First-principles data

- GeB5O7F3 in Cmc2_1: r2SCAN meta-GGA density 2.97 g/cm³, cohesive energy 6.09 eV/atom
- Ba2MgZnS4 in Cm: r²SCAN+rVV10 density 4.06 g/cm³, cohesive energy 4.40 eV/atom